DFT results

compound & system & method & remark & QCC C_Q for Zn-67 [MHz] & electric field gradient asymmetry parameter \\
\hline
Ga-Zn-O in the amorphous phase (Ga:Zn at. ratio 1:5) & Zn atom (bonded to 4 O; 2.39 Å from the defect) at an O vacancy holding one H (charge +1; as H on metal; the missing O was bonded to 1 Ga and 3 Zn; nearest metals Ga at 1.7 Å, Zn at 2.0 Å, Zn at 2.3 Å, Zn at 2.4 Å and Zn at 3.4 Å) & DFT (r2SCAN) & such values missed their lab check; a learned potential made the glass & 30.3 & 0.64 \\
amorphous In-Zn oxide (In:Zn = 1:3) & Zn atom (bonded to 4 O; 3.12 Å from the defect) at interstitial H (charge -1; as a hydroxyl; nearest metals Zn at 2.5 Å, Zn at 2.6 Å, Zn at 2.7 Å, Zn at 2.7 Å and In at 2.9 Å) & DFT (r2SCAN) & such values missed their lab check; a learned potential made the glass; it may ionize in a larger cell; metals trap two of the electrons, and in HSE06 such forms are almost never as stable as charge +1; includes a lasting rearrangement of the glass & 24.1 & 0.59 \\